First-principles data

organosilicate glass (SiCOH) with two methyl groups to three Si (modelled as Si27C18O45H54), reaction Si-CH3 + H2 → Si-H + CH4 of one molecule with one Si-CH3 bond, at one 1.84 Å bond picked as typical, with the attacked Si bonded to 3 O and 1 C, and the leaving C to 3 H and 1 Si at angles of 110°, 110° and 111° to the bond by rev-vdW-DF2 on r2SCAN+rVV10 geometries (remark: barely checked against measurements; the glass is a bond-switching model; other bonds change too; probably about 0.2 eV too low, to judge by coupled cluster on molecules) -> ΔE‡ (relative to the separated gas molecule and glass) 2.92 eV, E_act with respect to the molecule's most favorable state next to the bond 3.06 eV
clean W(110) surface, reaction Hf(OtBu)4 → Hf(OtBu)3* + OtBu* (Hf(OtBu)4 = tetrakis(tert-butoxo)hafnium) at a full inhibitor layer of acetic acid (bound by AcOH → C2H3O2* + ½ H2; 7.4 per nm²), slab cell with a surface area of 1.48 nm² by rev-vdW-DF2//r2SCAN+rVV10 (remark: not checked against measurements; a surface atom is drawn up, over an unknown barrier; from a constrained structure, not a true saddle; the inhibitors move aside, over an unknown barrier) -> transition-state energy relative to the separated reactants 7.91 eV, barrier height measured from the adsorbed state 8.53 eV, change in transition-state energy on inhibition, inhibited minus uninhibited, most favourable site on each surface 10.15 eV
Si30B8O72 glass (a borosilicate with cation ratio B:Si = 4:15), reaction Si-O + H2O → Si-OH + H-O of one molecule with one Si-O bond, representative scissile bond of 1.63 Å, attacked Si center 4-fold coordinated by O, departing O 2-fold by Si with a bond angle of 124° by PBE0-D3(BJ) on r2SCAN+rVV10 geometries (remark: barely checked against measurements; the glass is a bond-switching model; probably about 0.2 eV too low, to judge by coupled cluster on molecules; a higher saddle may lie on the way) -> ΔE‡ (relative to the separated gas molecule and glass) 1.32 eV, E_act with respect to the molecule's most favorable state next to the bond 1.84 eV
β-Si3N4(0001) with NH2 and NH coverages of 6.0 and 6.0 nm⁻², etch step (*N)ZrF3 + HF(g) → *NH + ZrF4(g) (HF breaking the last Zr-N back bond; once the site has reacted with 2 HF; Zr in place of the reacting Si atom; the site also has a dative bond to *NH2), 1.50 nm² slab model by r2SCAN+rVV10 (remark: this method missed its lab check on barriers) -> transition-state energy relative to the separated reactants 0.16 eV, reverse activation barrier with respect to the adsorbed final state 1.83 eV, overall activation barrier including desorption (largest uphill energy difference from any state to a later one) 2.01 eV
clean (100)-oriented TiN surface, reaction MoO2Br2 → MoO2Br* + Br* at a full inhibitor layer of bis(dimethylamino)dimethylsilane (bound by SiMe2(NMe2)2 → SiC4H12N* + C2H6N*; 1.1 per nm²), less one molecule per cell,, slab cell with a surface area of 1.78 nm² by rev-vdW-DF2//r2SCAN+rVV10 (remark: not checked against measurements; its electronic state is in doubt) -> transition-state energy relative to the separated reactants -3.66 eV, barrier height measured from the adsorbed state 0.69 eV, change in transition-state energy on inhibition, inhibited minus uninhibited, most favourable site on each surface -0.18 eV, ΔEr for forming the adsorbed products from the non-interacting reactants -3.79 eV
clean Ru(0001) surface, reaction HfCp(NMe2)3 → C11H22HfN3* + H* (by C-H scission; HfCp(NMe2)3 = (cyclopentadienyl)tris(dimethylamido)hafnium) at a full inhibitor layer of butanal (bound by butanal → C4H7O* + ½ H2; 3.8 per nm²), less one molecule per cell,, slab cell with a surface area of 1.57 nm² by rev-vdW-DF2//r2SCAN+rVV10 (remark: not checked against measurements) -> transition-state energy relative to the separated reactants -0.24 eV, barrier height measured from the adsorbed state 0.50 eV, change in transition-state energy on inhibition, inhibited minus uninhibited, most favourable site on each surface 2.09 eV, ΔEr for forming the adsorbed products from the non-interacting reactants -0.72 eV
a-SiO2 with a surface OH coverage of 4.1 per nm², reaction [CHO2]* + HfCl4 → Cl* + [CHO2]HfCl3 at a full inhibitor layer of HCOOH (bound by HCOOH + OH* → CHO2* + H2O; 4.1 per nm²), less one molecule per cell,, slab cell with a surface area of 1.45 nm² by ωB97M-V//r2SCAN+rVV10 (remark: not checked against measurements; an unconfirmed saddle; one patch of a glass that a learned potential made; the slab has a lower form) -> transition-state energy relative to the separated reactants -0.48 eV, barrier height measured from the adsorbed state 0.76 eV
disordered RuO2 layer on Ru(0001), with 3.8 OH per nm² (a model of ruthenium's native oxide), reaction MoCl5 → MoCl4* + Cl* at a full inhibitor layer of bis(dimethylamino)dimethylsilane (bound by SiMe2(NMe2)2 + H* → SiC4H12N* + C2H7N; 1.9 per nm²), slab cell with a surface area of 1.57 nm² by optB88-vdW//r2SCAN+rVV10 (remark: not checked against measurements; from a constrained structure, not a true saddle; its electronic state is in doubt; one patch of a glass that a learned potential made; other bonds change too) -> transition-state energy relative to the separated reactants -1.44 eV, change in transition-state energy on inhibition, inhibited minus uninhibited, most favourable site on each surface 0.55 eV